Compound & Space group & System & Theory & Remark & Result \\
\hline
[Ga(H$_{2}$O)$_{6}$]³⁺(aq) + C$_{2}$O$_{4}$²⁻(aq) ⇌ [Ga(C$_{2}$O$_{4}$)(H$_{2}$O)$_{4}$]⁺(aq) + 2 H$_{2}$O & - & ligand, in any protonation state: oxalate & ωB97M-V/SMD//B3LYP-D4 with 12 explicit outer waters & this method missed its lab check; the method's mean absolute error on like measurements is 1.8 log units & log10 K$_{assoc}$ at T = 25 °C 11.5; standard-state reaction Gibbs free energy (25 °C) -65.6 kJ/mol \\
oxygen vacancy near the a-Al$_{2}$O$_{3}$/a-InGaZn$_{4}$O$_{7}$ interface & - & 1.3 Å into the amorphous Al2O3 from interface 2, total charge +1, reaction: H in the O vacancy → the vacancy + H on a nearby anion & HISS + transition-state theory with a kT/h prefactor & one path at one site in one model; not checked against measurements & log10(k$_{forward}$ [s⁻¹]), ZPE included, at 125 °C -12.1; log10(k$_{forward}$ [s⁻¹]), ZPE included, at 400 °C -1.7 \\
quartz (silica) & P3$_{2}$21, trigonal & Cu$_{i}$, M$_{tot}$ = 0 μ_B at q = +1, M$_{tot}$ = 1 μ_B at q = 0 & HISS & one charge is never the lowest (negative U); one vibration describes it poorly; from an extrapolated curve; such values missed their lab check & Huang–Rhys factor in charge state 0, starting from the geometry of charge state +1 79 \\
amorphous In-Ga-Zn oxide (In:Ga:Zn = 4:1:1) & - & O atom (neighbours Zn at 1.93 Å (which has 4 O), Zn at 1.95 Å (5 O), In at 2.08 Å (5 O); 2.64 Å from the defect) at interstitial H (charge -1; as H on metal; nearest metals In at 1.8 Å, In at 1.9 Å, Zn at 3.1 Å, In at 3.3 Å and Ga at 3.3 Å) & LAK on r²SCAN geometries & such values missed their lab check; a learned potential made the glass; usually not the lowest form at this charge & ¹⁷O QCC (C_Q) 3.53 MHz; η$_{Q}$ 0.83 \\